First-principles data

PET-MAD-S 1.6 (machine-learned potential) predicts that ordered Ba₀.₅Sr₀.₅ZnNF (P2₁/m) (2 + 2 superlattice) has a formation energy per atom of -1.76 eV atom⁻¹. PBE+D4 predicts that an atomically thin sheet of BiSbSe₃ has a formation energy per atom of -0.26 eV atom⁻¹. DFT-PBE gives ordered Ga₀.₇₅Al₀.₂₅As (Amm2) (remark: doubtful: it includes the strain energy of another functional's geometry) a formation energy per atom of -0.38 eV atom⁻¹. DFT-PBEsol predicts that Al₂As₆GaIn₃ (P-4m2) has a formation energy per atom of -0.28 eV atom⁻¹. PET-MAD-S 1.6 (machine-learned potential) gives ordered Hf₀.₅Ti₀.₅C (P4/mmm) a formation energy per atom of -1.04 eV atom⁻¹. DFT-PBEsol gives CN₂Nb₂Ta₂ (Pmm2) (2 + 2 superlattice) a formation energy per atom of -0.98 eV atom⁻¹. PET-OMat-S (machine-learned potential) gives Ag₄Pt (R-3m) a formation energy per atom of -0.02 eV atom⁻¹. DFT-PBEsol gives CoCu₂Ni₄Pt (P3m1) (1 + 1 superlattice) a formation energy per atom of 0.07 eV atom⁻¹. SevenNet-l3i5 (machine-learned potential) predicts that ordered Cd₂Mg₀.₅Zn₀.₅N₂ (P4/mmm) (1 + 1 superlattice) has a formation energy per atom of 0.40 eV atom⁻¹. DFT-PBEsol predicts that CoCrNiSb₂Ti (R3m) (2 + 2 superlattice) has a formation energy per atom of -0.32 eV atom⁻¹. DFT-PBEsol gives ordered NiPdSi₀.₅Ge₁.₅ (Pm) (2 + 2 superlattice) a formation energy per atom of -0.46 eV atom⁻¹. optB88-vdW predicts that Ge₄LaY (P6/mmm) (1 + 1 superlattice) (remark: doubtful: it includes the strain energy of another functional's geometry) has a formation energy per atom of -0.57 eV atom⁻¹. rSCAN gives CsTaSe3 (P63mc) (remark: doubtful: it includes the strain energy of another functional's geometry) a formation energy per atom of -1.16 eV atom⁻¹. LAK gives BiGa₂In₂P₂Sb (P3m1) (1 + 1 superlattice) (remark: doubtful: it includes the strain energy of another functional's geometry) a formation energy per atom of -0.11 eV atom⁻¹. PET-OMAD-S (machine-learned potential) gives ordered Ba₀.₅Sr₀.₅PtAs (P-6m2) (2 + 2 superlattice) a formation energy per atom of -0.96 eV atom⁻¹. DFT-PBE predicts that Pt2GeSi (Pmn21) has a formation energy per atom of -0.56 eV atom⁻¹. r2SCAN+D3(BJ)+SOC predicts that a sheet of WSSe (remark: doubtful: it includes the strain energy of another functional's geometry) has a formation energy per atom of -0.68 eV atom⁻¹. DFT-PBE gives CoFeNi₂Pd₂Pt₂ (Pmmm) (1 + 1 superlattice) a formation energy per atom of -0.07 eV atom⁻¹. SCAN gives a sheet of PtSe2 (remark: doubtful: it includes the strain energy of another functional's geometry) a formation energy per atom of -0.50 eV atom⁻¹. BLYP predicts that CsCaBr3 (P63/mmc) (remark: doubtful: it includes the strain energy of another functional's geometry) has a formation energy per atom of -2.27 eV atom⁻¹. PET-MAD-S 1.6 (machine-learned potential) predicts that AgAl₂CuSe₄ (I-4) (1 + 1 superlattice) has a formation energy per atom of -0.74 eV atom⁻¹. PET-MAD-S 1.6 (machine-learned potential) predicts that Ag₅CuIn₂ (Pmm2) has a formation energy per atom of -0.01 eV atom⁻¹. DFT-PBE gives Mo₂Si₄TiV (Pmm2) (remark: doubtful: it includes the strain energy of another functional's geometry) a formation energy per atom of -0.31 eV atom⁻¹. DFT (LDA) predicts that an atomically thin sheet of niobium disulphide has a formation energy per atom of -1.20 eV atom⁻¹.